Computed values

According to HSE06 hybrid DFT, NbOI2 (No. 5) has a calculated least direct gap of 1.76 eV.